We ran transition-state theory on rev-vdW-DF2//r²SCAN+rVV10 on the reaction Hf(NMe2)4 → Hf(NMe2)3* + NMe2* (Hf(NMe2)4 = tetrakis(dimethylamido)hafnium) at a full inhibitor layer of imidazole (bound by imidazole → C3H3N2* + ½ H2; 6.1 per nm²) on clean W(110) surface (10 Pa gas pressure, 1.48 nm² cell) (remark: not checked against measurements; from a constrained structure, not a true saddle; the final products' energy is unknown; with estimated vibrations) and found that its log10 of the net turnover frequency in s⁻¹ at 150 °C, neglecting competing reactions is -68.7, its log10 of the net turnover frequency in s⁻¹ at 250 °C, neglecting competing reactions is -56.9 and its log10 of the net turnover frequency in s⁻¹ at 350 °C, neglecting competing reactions is -48.9.

When the reaction HfCl4 → HfCl3* + Cl* (opening one of the surface's Si-O bonds) on dehydrated amorphous SiO₂ with 1.4 free OH groups per nm² and strained, exposed Si atoms (10 Pa gas pressure, 1.45 nm² cell) is calculated with transition-state theory on rev-vdW-DF2//r²SCAN+rVV10 (remark: this method missed its lab check on sticking probabilities; a higher saddle may lie on the way; one patch of a glass that a learned potential made; the slab has a lower form), the log10 of the net turnover frequency in s⁻¹ at 150 °C, neglecting competing reactions is 4.1, the log10 of the net turnover frequency in s⁻¹ at 250 °C, neglecting competing reactions is 4.0, the log10 of the net turnover frequency in s⁻¹ at 350 °C, neglecting competing reactions is 3.6 and the log10 of the net turnover frequency in s⁻¹ at 450 °C, neglecting competing reactions is 3.2.

We ran transition-state theory on r²SCAN+rVV10 on the reaction N-H* + HfCp(NMe2)3 → N-Hf(NMe2)3* + CpH (HfCp(NMe2)3 = (cyclopentadienyl)tris(dimethylamido)hafnium) on TiN(111), with a full layer of NH in the places of the next N (0.93 nm² cell, gas at 10 Pa) (remark: this method missed its lab check on sticking probabilities; crowded by its periodic images; with estimated vibrations) and found that its log10 of the net turnover frequency in s⁻¹ at 150 °C, neglecting competing reactions is -22.0, its log10 of the net turnover frequency in s⁻¹ at 250 °C, neglecting competing reactions is -18.8, its log10 of the net turnover frequency in s⁻¹ at 350 °C, neglecting competing reactions is -16.7 and its log10 of the net turnover frequency in s⁻¹ at 450 °C, neglecting competing reactions is -15.1.

When the reaction [C4H9S]* + Ru(acac)2(CO)2 → [C4H9S]Ru(acac)2(CO)* + CO (Ru(acac)2(CO)2 = bis(acetylacetonato)dicarbonylruthenium) at a full inhibitor layer of butanethiol (bound by BuSH → C4H9S* + ½ H2; 5.7 per nm²) on bare Ru(0001) (1.57 nm² cell, gas at 10 Pa) is calculated with transition-state theory on r²SCAN+rVV10 (remark: not checked against measurements; from a constrained structure, not a true saddle; the final products' energy is unknown; with estimated vibrations), the log10 of the net turnover frequency in s⁻¹ at 150 °C, neglecting competing reactions is -88.4, the log10 of the net turnover frequency in s⁻¹ at 250 °C, neglecting competing reactions is -72.2 and the log10 of the net turnover frequency in s⁻¹ at 350 °C, neglecting competing reactions is -61.1.

We ran transition-state theory on r²SCAN+rVV10 on the reaction Ta(NtBu)(NMe2)3 → C10H26N4Ta* + H* (by C-H scission; Ta(NtBu)(NMe2)3 = (tert-butylimido)tris(dimethylamido)tantalum) at a full inhibitor layer of (dimethylamino)trimethylsilane (bound by SiMe3(NMe2) → SiC5H14N* + ½ H2; 2.0 per nm²) on clean Mo(110) surface (10 Pa gas pressure, 1.54 nm² cell) (remark: not checked against measurements; a product has no bond to the surface, and might desorb; assumes that the H is carried off; with estimated vibrations) and found that its log10 of the net turnover frequency in s⁻¹ at 150 °C, neglecting competing reactions is -11.9, its log10 of the net turnover frequency in s⁻¹ at 250 °C, neglecting competing reactions is -10.9 and its log10 of the net turnover frequency in s⁻¹ at 350 °C, neglecting competing reactions is -10.1.

When the reaction N-H* + HfCl4 → N-HfCl3* + HCl at a full inhibitor layer of phenol (bound by phenol → C6H5O* + H*; 1.7 per nm²), less one molecule per cell, on amorphous Si3N4 with 4.3 NH2 and 4.3 NH per nm² (1.16 nm² cell, gas at 10 Pa) is calculated with transition-state theory on rev-vdW-DF2//r²SCAN+rVV10 (remark: not checked against measurements; its edge-sharing tetrahedra may be unusually reactive; one patch of a glass that a learned potential made; the slab has a lower form; with estimated vibrations), the log10 of the net turnover frequency in s⁻¹ at 150 °C, neglecting competing reactions is 3.5, the log10 of the net turnover frequency in s⁻¹ at 250 °C, neglecting competing reactions is 4.1 and the log10 of the net turnover frequency in s⁻¹ at 350 °C, neglecting competing reactions is 4.1.

When the reaction O-H* + MoO2(acac)2 → O-MoO(OH)(acac)2* (MoO2(acac)2 = bis(acetylacetonato)dioxomolybdenum) on hydroxylated m-ZrO₂(1̄11) with 4.5 × 10¹⁴ bridging OH/cm² (10 Pa gas pressure, 1.33 nm² cell) is calculated with transition-state theory on rev-vdW-DF2//r²SCAN+rVV10 (remark: this method missed its lab check on sticking probabilities; crowded by its periodic images; includes a rearrangement of the surface; other bonds change too; the product can fall back, so it assumes a further step that takes 1 s; with estimated vibrations), the log10 of the net turnover frequency in s⁻¹ at 150 °C, neglecting competing reactions is -1.9, the log10 of the net turnover frequency in s⁻¹ at 250 °C, neglecting competing reactions is -2.2, the log10 of the net turnover frequency in s⁻¹ at 350 °C, neglecting competing reactions is -4.7 and the log10 of the net turnover frequency in s⁻¹ at 450 °C, neglecting competing reactions is -6.5.

We ran transition-state theory on HSE06-D3(BJ)//r²SCAN+rVV10 on the reaction O-H* + Hf(OiPr)4 → O-Hf(OiPr)3* + iPrOH (Hf(OiPr)4 = tetraisopropoxohafnium) at a full inhibitor layer of (dimethylamino)trimethylsilane (bound by SiMe3(NMe2) + H* → SiC3H9* + C2H7N; 2.5 per nm²), less one molecule per cell, on amorphous HfO₂ surface with an OH density of 6.7 nm⁻² (10 Pa gas pressure, 1.19 nm² cell) (remark: not checked against measurements; one patch of a glass that a learned potential made; with estimated vibrations) and found that its log10 of the net turnover frequency in s⁻¹ at 150 °C, neglecting competing reactions is 4.1, its log10 of the net turnover frequency in s⁻¹ at 250 °C, neglecting competing reactions is 4.0 and its log10 of the net turnover frequency in s⁻¹ at 350 °C, neglecting competing reactions is 3.2.

We ran transition-state theory on rev-vdW-DF2//r²SCAN+rVV10 on the reaction O-H* + MoCl5 → O-MoCl4* + HCl at a full inhibitor layer of octylphosphonic acid (bound by OctPO3H2 → OctPO3H2*; 4.5 per nm²) on amorphous Al₂O₃ surface with an OH density of 7.2 nm⁻² (10 Pa gas pressure, 1.11 nm² cell) (remark: not checked against measurements; from a constrained structure, not a true saddle; one patch of a glass that a learned potential made; the final products' energy is unknown; the reference layer relaxed to a lower form; the slab has a lower form; with estimated vibrations) and found that its log10 of the net turnover frequency in s⁻¹ at 250 °C, neglecting competing reactions is -49.5, its log10 of the net turnover frequency in s⁻¹ at 400 °C, neglecting competing reactions is -39.0 and its log10 of the net turnover frequency in s⁻¹ at 550 °C, neglecting competing reactions is -32.3.

We ran transition-state theory on r²SCAN+rVV10 on the reaction O-[C3H9Si]* + HfCl4 → O-HfCl3* + [C3H9Si]Cl at a full inhibitor layer of (dimethylamino)trimethylsilane (bound by SiMe3(NMe2) + H* → SiC3H9* + C2H7N; 2.8 per nm²) on hydroxylated wz-ZnO(0001) slab with a bridging OH surface density of 5.6 nm⁻² (10 Pa gas pressure, 1.44 nm² cell) (remark: not checked against measurements; from a constrained structure, not a true saddle; the polar slab has an unscreened field; the top may be a constrained point on the way into the layer; with estimated vibrations) and found that its log10 of the net turnover frequency in s⁻¹ at 150 °C, neglecting competing reactions is -3.2, its log10 of the net turnover frequency in s⁻¹ at 250 °C, neglecting competing reactions is -2.7 and its log10 of the net turnover frequency in s⁻¹ at 350 °C, neglecting competing reactions is -2.3.

We ran transition-state theory on rev-vdW-DF2//r²SCAN+rVV10 on the reaction Hf(OiPr)4 → C12H27HfO4* + H* (by C-H scission; Hf(OiPr)4 = tetraisopropoxohafnium) at a full inhibitor layer of aniline (bound by aniline → C6H6N* + ½ H2; 5.4 per nm²), less one molecule per cell, on clean Cu(111) surface (10 Pa gas pressure, 1.48 nm² cell) (remark: not checked against measurements; assumes that the H is carried off; with estimated vibrations) and found that its log10 of the net turnover frequency in s⁻¹ at 150 °C, neglecting competing reactions is -16.0, its log10 of the net turnover frequency in s⁻¹ at 250 °C, neglecting competing reactions is -13.7 and its log10 of the net turnover frequency in s⁻¹ at 350 °C, neglecting competing reactions is -12.0.

We ran transition-state theory on rev-vdW-DF2//r²SCAN+rVV10 on the reaction Hf(NMe2)4 → Hf(NMe2)3* + NMe2* (Hf(NMe2)4 = tetrakis(dimethylamido)hafnium) at a full inhibitor layer of butanethiol (bound by BuSH → C4H9S* + ½ H2; 7.0 per nm²), less one molecule per cell, on clean Rh(111) surface (10 Pa gas pressure, 0.99 nm² cell) (remark: not checked against measurements; a surface atom is drawn up, over an unknown barrier; from a constrained structure, not a true saddle; its electronic state is in doubt; r2SCAN+rVV10's magnetism here may be an artefact; the final products' energy is unknown; the reference layer relaxed to a lower form; with estimated vibrations) and found that its log10 of the net turnover frequency in s⁻¹ at 150 °C, neglecting competing reactions is -74.9, its log10 of the net turnover frequency in s⁻¹ at 250 °C, neglecting competing reactions is -61.9 and its log10 of the net turnover frequency in s⁻¹ at 350 °C, neglecting competing reactions is -53.0.